Calculated properties

4H-carborundum, Mn-on-Si substitution (MnSi), 4H, Si(k) site, charge state -2, 5 unpaired electrons, free-carrier scattering neglected, defect concentration 1 × 10²⁰ cm⁻³
functional: PBEsol (partly with r2SCAN force constants) + T-matrix and Boltzmann transport
remark: the same calculation in r2SCAN missed its lab check on dopants that give free carriers; the defect's scattering is probably a little low; leaves out scattering by the defect's spin or reorientation
average rate of phonon scattering by defects at 2 THz: 0.25 ns⁻¹
average rate of phonon scattering by defects at 3 THz: 1.8 ns⁻¹
average rate of phonon scattering by defects at 4 THz: 12 ns⁻¹
average rate of phonon scattering by defects at 6 THz: 240 ns⁻¹
average rate of phonon scattering by defects at 8 THz: 99 ns⁻¹
average rate of phonon scattering by defects at 12 THz: 100 ns⁻¹